We ran HSE06 hybrid DFT on O interstitial near SiO2 on both polar faces of Al0.25Ga0.75N (0.4 Å into the amorphous SiO2 from interface 2, the N face, (000-1), of Al0.25Ga0.75N against SiO2, bonded to 1 N + 1 Si at charge +1, bonded to 1 Al + 1 Ga + 1 Si at charge -2) (remark: one site in one model; a metastable level; this method missed its lab check; includes rebonding) and found that its optical (vertical) defect level for charge -1 → 0, referenced to the valence band edge of Al0.25Ga0.75N is 0.78 eV, its E(q = 0, geometry of q = -1) − E(q = 0, relaxed geometry) is 2.82 eV and its 1D configuration coordinate offset ΔQ, charge states 0/-1 is 4.3 amu^½ Å.
We ran HSE06 hybrid DFT on N_O near the Al2O3/Al0.25Ga0.75N(0001) interface (2.8 Å into amorphous Al2O3 from interface 1 (Ga face, (0001), of Al0.25Ga0.75N), site bonded to 4 Al) (remark: one site in one model; includes a wider rearrangement of the stack; its depth differs with its charge; this method missed its lab check; includes rebonding) and found that its optical (vertical) defect level for charge +2 → +1, referenced to the valence band edge of Al0.25Ga0.75N is 2.85 eV, its E(q = +1, geometry of q = +2) − E(q = +1, relaxed geometry) is 2.11 eV and its 1D configuration coordinate offset ΔQ, charge states +2/+1 is 8.1 amu^½ Å.